Calculated properties

We ran r²SCAN+rVV10 on Ca1 Cl6 K1 Nd1 (P-31c) and found that its E_form is -2.63 eV/atom. When Cd1 Co1 O4 Sn1 (Imma) is calculated with r²SCAN+U, the site-averaged Co spin moment (incl. induced contributions) is 3 μ_B. When Bi3 Cu1 S5 (C2/m) is calculated with DFT (r2SCAN), the stiffness coefficient c44 is 6.6 GPa, the stiffness coefficient c55 is 21.2 GPa, the stiffness coefficient c66 is 23.6 GPa, the stiffness coefficient c15 is 7.8 GPa, the stiffness coefficient c25 is 6.0 GPa and the stiffness coefficient c35 is 16.1 GPa. We ran DFT (r2SCAN) on Cu2 Ni1 Zn2 (Cmmm) and found that its volume-normalized absorption cross section of a small nanosphere in water (400–700 nm) is 21 μm²/μm³ and its volume-normalized absorption cross section of a small nanosphere in water (700–1350 nm) is 3.5 μm²/μm³. We ran r²SCAN+rVV10 on Cl7 I1 Nb3 (P3m1) and found that its volume is 25.1 Å³ per atom. When beta-Sn₂P₂O₇ is calculated with DFT (r2SCAN), the shear modulus G is 14.0 GPa, the Young's modulus (Y) is 33.1 GPa, the Poisson's ratio is 0.18, the density is 3.95 g/cm³, the modulus of hydrostatic compression is 14.6 GPa and the AU is 3.8. As measured, Sn2P2O7 (phase not stated) has a density of 4.009 g/cm³ (amorphous powder). When As2 Dy1 Ni4 (P4₂/mnm) is calculated with DFT (r2SCAN), the width of the energy range where the principal components of Re ε differ in sign is 0.00 eV and the average interband ε₂ between 800 and 2500 nm is 40. We ran DFT (r2SCAN) on MgRuGe (Pnma) and found that its magnitude of CQ(Ru) is 86.0 MHz, its max. NQR freq. (Ru) is 25.5 MHz, its principal EFG component Vzz at the Ge site is 8.45 ×10²¹ V/m², its EFG asymmetry (Ge) is 0.16, its magnitude of CQ(Ge) is 40.0 MHz and its max. NQR freq. (Ge) is 6.66 MHz.